Simulation summary

Within r2SCAN meta-GGA, YSc3Se4 (space group Cmmm) is found to have a Fermi-level density of states of 0.58 per eV per atom.

ZrZnGaAl (space group Pmmm) was studied in r2SCAN meta-GGA, where its reflectance at a wavelength of 450 nm equals 55 %, its reflectance at a wavelength of 550 nm equals 52 %, its reflectance at a wavelength of 633 nm equals 48 % and its reflectance at a wavelength of 650 nm equals 47 %.

1T-Ta2CS2 (space group P-3m1) was studied in r2SCAN+rVV10, where its N_5d(EF) of Ta in states/(eV·Ta atom) equals 0.36, its N_2p(EF) of C in states/(eV·C atom) equals 0.11 and its N_3p(EF) of S in states/(eV·S atom) equals 0.21.

Within r2SCAN+rVV10, C30H22N4O8 (space group P-1) is found to have a minimum H–O interatomic distance of 1.05 angstrom, a minimum C–H interatomic distance of 1.08 angstrom, a minimum H–N interatomic distance of 1.10 angstrom, a minimum C–O interatomic distance of 1.22 angstrom, a minimum C–N interatomic distance of 1.33 angstrom and a minimum C–C interatomic distance of 1.38 angstrom.

Within r2SCAN+rVV10, Ba2PdZrSe5 (space group Cmc21) is found to have a centre of gravity of the occupied Se 4p states with respect to the Fermi energy of -2.45 eV.

Within r2SCAN meta-GGA, La2Sc2Si2N (space group I4/mmm) is found to have an occupation n_3p per Si atom of 3.2, a centre of gravity of the occupied Si 3p states with respect to the Fermi energy of -1.92 eV, an occupation n_2p per N atom of 4.1 and a centre of gravity of the occupied N 2p states with respect to the Fermi energy of -3.83 eV.

Within r2SCAN meta-GGA, AgSeF6 (space group Fm-3m) is found to have an unscreened Drude ħω_p of 2.68 eV, a lowest plasmon energy of 1.11 eV, an onset of interband transitions of 1.18 eV, a transparency bandwidth above the plasmon resonance of 0.07 eV, a plasmonic quality factor −ε1/ε2 at 633 nm of 4.2 and a percentage of solar radiation absorbed by an opaque slab of 60 %.

Within r2SCAN meta-GGA, CaPd3Au2 (space group P6/mmm) is found to have a N_3d(EF) of Ca in states/(eV·Ca atom) of 0.099, a N_4d(EF) of Pd in states/(eV·Pd atom) of 0.56 and a N_5d(EF) of Au in states/(eV·Au atom) of 0.12.